YBiWO<sub>6</sub> [C2/m]
functional: hybrid DFT (HSE06)
volume: 13.4 Å³ per atom

Cd3AsI3 [Cm], permittivity: PBEsol
functional: an optimally tuned hybrid (PBE-based, from PBEsol's permittivity, with a spin-orbit correction)
computed excess of the least direct gap over the band gap, by the optimally tuned hybrid: 0.00 eV

Mg<sub>3</sub>BN<sub>3</sub> [P6<sub>3</sub>/m]
functional: DFT (r2SCAN)
density: 2.96 g/cm³
cohesive energy: 4.68 eV/atom
experimental value: Mg3BN3 (tetragonal, high-pressure phase): density 2.8 g/cm³ (calculated from lattice parameters)

LuCuS<sub>2</sub> [Cm]
functional: hybrid DFT (HSE06)
computed band gap: 2.52 eV

Cs<sub>3</sub>Zn<sub>4</sub>Sb<sub>5</sub>O<sub>18</sub> [P321]
functional: r2SCAN+rVV10
shear modulus: 24 GPa
Young's modulus: 63 GPa

La4GdS4Cl [C2/m]
functional: DFT (r2SCAN)
largest atomic moment: 7.01 μB
magnetisation: 0.00 T
size of the spin polarisation at Fermi level: 0.0 %
lead of parallel spins over the best other order: -1 meV per magnetic atom

MgNiSn [F-43m]
functional: DFT (r2SCAN)
density: 6.01 g/cm³
cohesive energy: 3.46 eV/atom
states at Fermi level: 0.50 per eV per atom

YAlB<sub>4</sub> [Pbam]
functional: DFT (r2SCAN)
computed band gap: 0.00 eV

Rb<sub>2</sub>Ac<sub>2</sub>SeS<sub>3</sub> [P3m1]
functional: G0W0 with the Bethe-Salpeter equation (from r2SCAN)
remark: estimated for the indirect exciton, with the direct one at 3.96 eV
computed optical gap by G0W0 and the Bethe-Salpeter equation: 3.77 eV

Ce<sub>2</sub>SbH<sub>3</sub> [P-3m1]
functional: DFT (r2SCAN)
volume: 17.7 Å³ per atom

La2Nd3Ta5O20 [Cmc21]
functional: r2SCAN+rVV10
density: 8.04 g/cm³
energy above competing phases: 29 meV/atom

CrOF [Pnma]
functional: r2SCAN+U
largest atomic moment: 2.31 μB
magnetisation: 0.00 T
lead of parallel spins over the best other order: -11 meV per magnetic atom